Computed values

Task: estimate the r²SCAN+rVV10 result for antimonselite (antimony selenide).
Answer: conduction-band density-of-states effective mass 0.21 m0, N$_{c}$ at 300 K 2.4e+18 cm⁻³, ΔE to next CB 0.47 eV, effective mass of holes 1.2 m0, m$_{h}$* (DOS) 2.0 m0 and N$_{v}$ at 300 K 7.1e+19 cm⁻³

Task: estimate the r²SCAN+rVV10 result for C13H17ClN2O3S (P-1).
Answer: conduction-band density-of-states effective mass 8.3 m0, N$_{c}$ at 300 K 6e+20 cm⁻³, ΔE to next CB 0.07 eV, effective mass of holes 14 m0, m$_{h}$* (DOS) 10 m0 and N$_{v}$ at 300 K 7.9e+20 cm⁻³

Q: What does r²SCAN+U give for triclinic Ca$_{3}$Co$_{4}$O$_{9}$ (P1)?
A: The conduction-band density-of-states effective mass is 7.6 m0, the N$_{c}$ at 300 K is 5.3e+20 cm⁻³, the spacing of the two lowest conduction bands in the spin channel of the CBM is 0.01 eV, the absolute energy difference between the majority- and minority-spin conduction band edges is 0.07 eV, the effective mass of holes is 25 m0 and the m$_{h}$* (DOS) is 11 m0.

Task: estimate the DFT-r2SCAN result for HfZrPd2Sn2 (Pm).
Answer: conduction-band density-of-states effective mass 1.5 m0, N$_{c}$ at 300 K 4.6e+19 cm⁻³, ΔE to next CB 0.00 eV, effective mass of holes 0.71 m0, m$_{h}$* (DOS) 2.4 m0 and N$_{v}$ at 300 K 9.4e+19 cm⁻³

Q: What does DFT-r2SCAN give for InNb(PO4)2(SO4) (Cc)?
A: The conduction-band density-of-states effective mass is 5.7 m0, the N$_{c}$ at 300 K is 3.4e+20 cm⁻³, the ΔE to next CB is 0.05 eV, the effective mass of holes is 23 m0, the m$_{h}$* (DOS) is 18 m0 and the N$_{v}$ at 300 K is 1.9e+21 cm⁻³.

Q: What does r²SCAN+U give for orthorhombic Na$_{5}$MnO$_{4}$ (Pmn2$_{1}$)?
A: The conduction-band density-of-states effective mass is 7.5 m0, the N$_{c}$ at 300 K is 5.1e+20 cm⁻³, the spacing of the two lowest conduction bands in the spin channel of the CBM is 0.00 eV, the effective mass of holes is 25 m0, the m$_{h}$* (DOS) is 16 m0 and the N$_{v}$ at 300 K is 1.6e+21 cm⁻³.

Q: What does r²SCAN+U give for tetragonal Mg$_{30}$CoFeO$_{32}$ (P4/mmm)?
A: The conduction-band density-of-states effective mass is 14 m0, the N$_{c}$ at 300 K is 1.3e+21 cm⁻³, the spacing of the two lowest conduction bands in the spin channel of the CBM is 1.19 eV, the absolute energy difference between the majority- and minority-spin conduction band edges is 0.94 eV, the m$_{h}$* (DOS) is 13 m0 and the N$_{v}$ at 300 K is 1.2e+21 cm⁻³.

Q: What does DFT-r2SCAN give for monoclinic Li$_{5}$PuO$_{6}$ (C2/m)?
A: The conduction-band density-of-states effective mass is 3.0 m0, the N$_{c}$ at 300 K is 1.3e+20 cm⁻³, the spacing of the two lowest conduction bands in the spin channel of the CBM is 0.15 eV, the absolute energy difference between the majority- and minority-spin conduction band edges is 0.15 eV, the effective mass of holes is 2.0 m0 and the m$_{h}$* (DOS) is 2.7 m0.

Task: estimate the r²SCAN+U result for orthorhombic MgFeCrO$_{4}$ (Imma).
Answer: conduction-band density-of-states effective mass 3.4 m0, N$_{c}$ at 300 K 1.6e+20 cm⁻³, spacing of the two lowest conduction bands in the spin channel of the CBM 0.17 eV, absolute energy difference between the majority- and minority-spin conduction band edges 1.93 eV, effective mass of holes 2.0 m0 and m$_{h}$* (DOS) 1.2 m0

Q: What does r²SCAN+rVV10 give for monoclinic Li$_{2}$BiSbTe$_{4}$ (P2/m)?
A: The conduction-band density-of-states effective mass is 0.34 m0, the N$_{c}$ at 300 K is 4.9e+18 cm⁻³, the ΔE to next CB is 0.21 eV, the effective mass of holes is 0.62 m0, the m$_{h}$* (DOS) is 1.8 m0 and the N$_{v}$ at 300 K is 5.9e+19 cm⁻³.

Q: What does DFT-r2SCAN give for tetragonal lanthanum oxyselenide (La$_{2}$O$_{2}$Se) (I4/mmm)?
A: The conduction-band density-of-states effective mass is 1.6 m0, the N$_{c}$ at 300 K is 5.1e+19 cm⁻³, the ΔE to next CB is 0.16 eV, the effective mass of holes is 0.81 m0, the m$_{h}$* (DOS) is 4.2 m0 and the N$_{v}$ at 300 K is 2.2e+20 cm⁻³.

Task: estimate the r²SCAN+U result for Li2CoGeO4 (Pc).
Answer: conduction-band density-of-states effective mass 0.47 m0, N$_{c}$ at 300 K 8.2e+18 cm⁻³, spacing of the two lowest conduction bands in the spin channel of the CBM 0.81 eV, effective mass of holes 39 m0, m$_{h}$* (DOS) 16 m0 and N$_{v}$ at 300 K 1.7e+21 cm⁻³